Computed values

a-InGaZnO₄ at a low density of 5.53 g/cm³, Ga atom (bonded to 4 O; 3.58 Å from the defect) at an O vacancy holding one H (charge +1; as H on metal; the missing O was bonded to 1 Ga and 3 Zn; nearest metals Ga at 1.9 Å, Zn at 2.1 Å, Zn at 2.7 Å, Zn at 3.3 Å and Zn at 3.4 Å) / r²SCAN (remark: such values missed their lab check; a learned potential made the glass) / ⁷¹Ga NMR quadrupolar coupling parameter C_Q 12.2 MHz / quadrupolar asymmetry 0.84